First-principles data

formula; system; functional; remark; result
Ir_Mo in MoSi2(112) (tetragonal, Si-terminated, site depth 1.1 Å); -; r2SCAN+rVV10 on rescaled rev-vdW-DF2 geometries; the same calculation in rev-vdW-DF2 missed its lab check on pure metals; "Ir_Mo defect formation energy with chemical potentials from solid Ir and solid Mo -0.14 eV; segregation energy relative to the equivalent site 5.0 Å below the surface (negative if this site is favored) -0.67 eV"
N substituting for one Si atom in the top layer of the Ni/Si-terminated NiSi(111) surface; c > a > b cell setting, N does not stay on the site when relaxed; BEEF-vdW on rescaled rev-vdW-DF2 geometries; the same calculation in rev-vdW-DF2 missed its lab check on pure metals; "E_form(N_Si) with respect to NH3(g) − 3/2 H2(g) and solid Si 1.27 eV; segregation energy relative to the equivalent site 4.9 Å below the surface (negative if this site is favored) -2.51 eV"